With r²SCAN+D3(BJ), we obtain for substitutional Te on the Br site (TeBr) in PtBr2I2 (C2/m) (1 in 10) a lattice constant a of 8.355 Å, a lattice constant b of 9.138 Å, a lattice constant c of 3.961 Å, a mean distance from the doped site to its nearest neighbour of 2.641 Å and a change in volume per atom of 0.571 %. With HSE06, we obtain for AgHgSI(010) surface (P2_12_12_1) (7.6 Å film) an ionization potential of 6.5 eV. Calculations on TiVC(100) surface (I-4m2) (6.2 Å film) with WC yield a work function of 3.5 eV. Calculations on neutral Zn on the Mg site (ZnMg) in MgLaZn2In (I-4m2) (25-atom cell, from the pure elements) with r²SCAN+SOC (remark: doubtful: it includes the strain energy of another functional's geometry) yield a defect formation energy of 0.0 eV. With HSE06, we obtain for neutral As on the P site (AsP) (site 2 of 2) in La6As2P3S (C2/m) (36-atom cell, from the pure elements) (remark: doubtful: it includes the strain energy of another functional's geometry) a defect formation energy of 0.0 eV. Calculations on a (10-10) film of Ti3In3Al2 (about 13 Å thick (on the ordered crystal's own axes), with Rh for the outermost Al) with r2SCAN yield a work function of 4.2 eV. With r2SCAN, we obtain for substitutional Ru on the Co site (RuCo) (site 1 of 2) in Fe5Co3 (P4/mmm) (1 in 12) a density of states within about 0.4 eV of the Fermi level of 0.339 states/eV per atom, a spin polarisation near the Fermi level of -16.70 %, a net spin moment of the cell of 75.96 μB and a largest spin moment on one atom of 2.993 μB. With r2SCAN, we obtain for ordered Hf0.5Zr0.5V2 (F-43m) a density of states within about 0.4 eV of the Fermi level of 1.811 states/eV per atom.